We ran r2SCAN+rVV10 on LiUCl6 (C2) and found that its energy offset ΔE to the next same-spin valence band is 0.85 eV and its separation of the valence-band edges of the two spin channels is 0.90 eV.
When C18H14N2O4Zn (C2/c) is calculated with r2SCAN+rVV10, the principal EFG component V_zz at the N site is -6.04 ×10²¹ V/m², the quadrupole asymmetry parameter for nitrogen is 0.11, the unsigned quadrupole coupling constant (QCC) of N is 2.99 MHz, the max. NQR freq. (N) is 2.32 MHz, the principal EFG component V_zz at the Zn site is 3.08 ×10²¹ V/m² and the quadrupole asymmetry parameter for zinc is 0.11.
We ran DFT-r2SCAN on Sc3Zn8Al (R3m) and found that its ρλ figure of merit along the worst transport axis is 27.0 ×10⁻¹⁶ Ω m² and its spin polarization P of the electric current is -2 %.
When AgBi4S7 (Cm) is calculated with r2SCAN+rVV10, the crystallographic density D_x is 6.61 g/cm3.
We ran DFT-r2SCAN on Ca2OSnSr (P4/mmm) and found that its shear modulus of elasticity is 46.1 GPa, its tensile modulus is 109 GPa, its Poisson's ratio is 0.18, its crystallographic density D_x is 4.18 g/cm3, its bulk modulus of elasticity is 56.0 GPa and its universal anisotropic index is 0.18.
When Al2MoZn (I4/mmm) is calculated with DFT-r2SCAN, the ρλ figure of merit along the worst transport axis is 74.4 ×10⁻¹⁶ Ω m².
When MgPdZn (Cmcm) is calculated with DFT-r2SCAN, the Pd 4d partial density of states at the Fermi level per eV per Pd atom is 0.10 and the Zn 3d partial density of states at the Fermi level per eV per Zn atom is 0.004.
We ran DFT-HSE06 on Na3Mn3GeO8 (C2/m) and found that its max. abs. magnetic moment per Mn atom (within atomic spheres) is 3.35 Bohr magnetons.
We ran DFT-r2SCAN on GaGeLaSr (Amm2) and found that its Ga 4p electron count per atom (filled states) is 2.5, its mean energy of the filled gallium 4p states measured from the Fermi level is -1.64 eV, its Ge 4s electron count per atom (filled states) is 1.4, its mean energy of the filled germanium 4s states measured from the Fermi level is -8.28 eV, its Ge 4p electron count per atom (filled states) is 3.1 and its mean energy of the filled germanium 4p states measured from the Fermi level is -2.11 eV.
When Sr(SH)2·2H2O (C2/m) is calculated with r2SCAN+rVV10, the calculated energy band gap is 4.23 eV.
We ran r2SCAN+rVV10 on Cm2Br5 (P21/m) and found that its abs(m_s) on Cm (SOC) is 6.77 Bohr magnetons.
When Ge2LaMnPd (I-4m2) is calculated with DFT-r2SCAN, the μ_0M is 0.49 T and the spin polarization ratio at the Fermi level is 14 %.
We ran DFT-r2SCAN on Al5Ca2Ga2 (P4/mmm) and found that its principal EFG component V_zz at the Ga site is -1.57 ×10²¹ V/m², its quadrupole asymmetry parameter for gallium is 0.00, its unsigned quadrupole coupling constant (QCC) of Ga is 6.49 MHz and its max. NQR freq. (Ga) is 3.24 MHz.
We ran DFT-r2SCAN on Ni10SrY (Pmmm) and found that its mean Bader atomic volume of strontium is 16.0 Å³, its mean Bader atomic volume of yttrium is 14.0 Å³ and its mean Bader atomic volume of nickel is 13.4 Å³.
When Ac2K3O6Sr (C2/m) is calculated with DFT-r2SCAN, the D(E_F) is 0.46 per eV per atom.
When Cd2H8K3Rb (P-3m1) is calculated with DFT-HSE06, the calculated lowest direct bandgap is 4.14 eV and the calculated E_gap with SO coupling is 4.14 eV.
We ran r2SCAN+rVV10 on AuCuI6Rb2 (C2/m) and found that its mean Bader atomic volume of rubidium is 31.0 Å³, its mean Bader atomic volume of copper is 15.6 Å³, its mean Bader atomic volume of gold is 22.9 Å³ and its mean Bader atomic volume of iodine is 46.8 Å³.
We ran r2SCAN+U on O5Sb2V (Pnma) and found that its closest V–O contact distance is 1.60 Å and its closest Sb–O contact distance is 1.99 Å.
When InPt2Sb (P-6m2) is calculated with DFT-r2SCAN, the imaginary dielectric function ε_2 (interband only) at 0.5 eV is 2.9, the imaginary dielectric function ε_2 (interband only) at 0.75 eV is 11, the imaginary dielectric function ε_2 (interband only) at 1 eV is 20, the imaginary dielectric function ε_2 (interband only) at 1.25 eV is 25, the imaginary dielectric function ε_2 (interband only) at 1.5 eV is 22 and the imaginary dielectric function ε_2 (interband only) at 2 eV is 13.
We ran DFT-r2SCAN on Hf2Pd5Pt5 (C2/m) and found that its Hf 5d partial density of states at the Fermi level per eV per Hf atom is 0.24, its Pd 4d partial density of states at the Fermi level per eV per Pd atom is 0.59 and its Pt 5d partial density of states at the Fermi level per eV per Pt atom is 0.58.
We ran DFT-r2SCAN on Au2MnZr6 (P-62m) and found that its mean Bader atomic volume of zirconium is 17.6 Å³, its mean Bader atomic volume of manganese is 21.7 Å³ and its mean Bader atomic volume of gold is 28.7 Å³.
We ran DFT-HSE06 on Br2H6N2Ni (C2/m) and found that its calculated lowest direct bandgap is 3.86 eV.
We ran DFT-r2SCAN on BiCuS2 (Pm) and found that its effective mass of holes at an angle of 4° to [10−1] is 0.40 mₑ, its hole mass along the b-axis is 1.4 mₑ and its hole effective mass m_h* at 24° from the (100) normal is 1.9 mₑ.
We ran r2SCAN+U+rVV10 on KMgMnCl5 (C2/c) and found that its effective mass of holes at an angle of 11° to [101] is 3.1 mₑ and its effective mass of holes at an angle of 6° to [10−1] is 11 mₑ.